Simulation summary

When Ca₂MgC₃O₉ (space group Cc, monoclinic) (temperature: 300) is calculated with DFT (r2SCAN), the highest principal lattice thermal conductivity (LTC) at 300 K from an r2SCAN phonon BTE calculation is 1.71 W/mK, the isotopically pure average lattice thermal conductivity at 300 K (r2SCAN, BTE) is 1.32 W/mK, the four-phonon scattering fraction for heat-carrying modes at 300 K from the Boltzmann transport equation with r2SCAN is 32.0 %, the cutoff MFP giving half of the total lattice thermal conductivity at 300 K by the BTE with the r2SCAN meta-GGA is 8.9 nm, the a-axis lattice thermal conductivity at 300 K (r2SCAN, phonon BTE) is 1.16 W/mK and the lattice thermal cond. κ_latt ∥ b (T = 300 K, r2SCAN, Boltzmann eq.) is 1.07 W/mK.

We ran r2SCAN+rVV10 on NbTlSe₃ (space group P2₁/c, monoclinic) and found that its G is 18 GPa and its modulus of elasticity in tension is 46 GPa.